First-principles data

[the Bethe-Salpeter equation (on r²SCAN's bands)] NaLi3S2 [P4/nmm]: singlet–triplet energy gap ΔE_ST = 10.4 meV, BSE binding energy of the lowest singlet exciton = 0.259 eV, energy difference ΔE between the first non-dark singlet state and the lowest singlet state = 114 meV
[the Bethe-Salpeter equation (on r²SCAN's bands)] forsterite (Mg2SiO4) [Pnma]: singlet–triplet energy gap ΔE_ST = 100.3 meV, BSE binding energy of the lowest singlet exciton = 0.751 eV, splitting between the lowest singlet and the lowest bright exciton = 500 meV, energy difference ΔE between the first non-dark singlet state and the lowest singlet state = 500 meV
[the Bethe-Salpeter equation (on r²SCAN's bands)] monoclinic BrGaSe [P2₁/c]: singlet–triplet energy gap ΔE_ST = 199.8 meV, BSE binding energy of the lowest singlet exciton = 0.300 eV, splitting between the lowest singlet and the lowest bright exciton = 35 meV
[the Bethe-Salpeter equation (on r²SCAN's bands)] monoclinic niobium chloride (NbCl₄) [C2/m]: singlet–triplet energy gap ΔE_ST = 398.2 meV, BSE binding energy of the lowest singlet exciton = 1.406 eV
[the Bethe-Salpeter equation (on r²SCAN's bands)] monoclinic Br₂MoO₂ [Cc]: singlet–triplet energy gap ΔE_ST = 368.6 meV, BSE binding energy of the lowest singlet exciton = 0.512 eV